We ran DFT-r2SCAN on the (110) surface of MoRh2Zn (P4/mmm) (5.9 Å film) and found that its average nearest-neighbor distance ⟨d_NN⟩ is 2.625 Å, its geometric slab thickness excluding atomic radii is 4.329 Å and its minimum distance between any two atoms is 2.586 Å. When a Cd substitutional on In (site 2 of 5) in AlIn5PSb5 (P1) (1 in 20) is calculated with OFR2 (remark: doubtful: it includes the strain energy of another functional's geometry), the substitution energy is 0.40 eV. When Cu2SiTe3 (Cc) is calculated with DFT (LDA) (remark: doubtful: it includes the strain energy of another functional's geometry), the heat of formation is -0.03 eV/atom. When AuLaAsH (P3m1) is calculated with DFT-r2SCAN, the bulk modulus B is 84 GPa. We ran r2SCAN+rVV10 on SnZrS4 (Pmn2_1) and found that its electron effective mass m* is 0.50 mₑ. When a Zn substitutional on Pt in Ni5PtCoFe (P4/mmm) (1 in 4) is calculated with DFT-PBEsol, the average DOS within approximately ±0.4 eV of the Fermi level is 1.083 states/eV per atom, the spin polarization near the Fermi level is -53.44 %, the net spin magnetisation per cell is 30.89 μ_B and the largest local magnetic moment (spin contribution) is 2.868 μ_B. When a neutral Cr-on-Al antisite (14-fold site) in LuCr4Al8 (I4/mmm) (26-atom cell, from the pure elements) is calculated with DFT-PBEsol, the formation energy E_f is 1.07 eV. When a neutral As monovacancy (site 2 of 3) in AlGa3NAs3 (Pmm2) (32-atom cell, from the pure elements) is calculated with SevenNet-0+D3(BJ) (machine-learned potential), the formation energy E_f is 1.78 eV.